rhombohedral Ni₂CuAl₂ in R3m was studied in PET-OMat-S (machine-learned potential) (remark: without LO-TO splitting), where its highest-frequency Γ mode without LO–TO splitting equals 349 1/cm.